Q: What does r²SCAN give for rhombohedral Mg$_2$IrGa$_3$ (No. 166)?
A: The imaginary part of the interband dielectric function at 3 eV is 15 and the imaginary part of the interband dielectric function at 5 eV is 9.7.

Q: What does r²SCAN give for monoclinic PtSc$_4$Se$_2$S (No. 10)?
A: The volume is 20.0 Å³/atom.

Task: estimate the r2SCAN+rVV10 result for monoclinic KCa$_2$PuBr$_8$ (No. 10).
Answer: volume 34.3 Å³/atom

Task: estimate the r²SCAN result for monoclinic Ni$_3$RhGe$_4$ (No. 6).
Answer: average Ni Bader charge -0.13 e, average Rh Bader charge -0.51 e and average Ge Bader charge 0.23 e

Task: estimate the r2SCAN+rVV10 result for orthorhombic K$_2$PbBr$_4$ (No. 65).
Answer: conduction-band effective mass 0.79 m_0

Task: estimate the r²SCAN result for VCrGaN (P-3m1) (remark: metallic, and in good metals electrons carry most of the heat).
Answer: ratio of bulk modulus to shear modulus 1.40, longitudinal acoustic velocity 6.64 km s⁻¹, transverse wave speed c$_T$ 4.01 km s⁻¹, average elastic wave velocity v$_m$ 4.44 km s⁻¹, θ$_{Debye}$ 581 K and minimum lattice thermal conductivity κ$_{min}$ 1.6 W/(m·K)

Q: What does r2SCAN+U+rVV10 give for triclinic Mo$_2$NCl$_7$ (No. 2)?
A: The elastic modulus c$_{44}$ is 5.3 GPa, the elastic modulus c$_{55}$ is 5.7 GPa, the elastic modulus c$_{66}$ is 8.2 GPa, the elastic modulus c$_{14}$ is 0.9 GPa, the elastic modulus c$_{15}$ is 0.4 GPa and the elastic modulus c$_{16}$ is 3.1 GPa.

Task: estimate the r2SCAN+rVV10 result for orthorhombic NaAgSnBr$_4$ (No. 74).
Answer: d$_{NN}$(Ag–Br) 2.64 Å, d$_{NN}$(Na–Br) 2.90 Å and d$_{NN}$(Sn–Br) 2.95 Å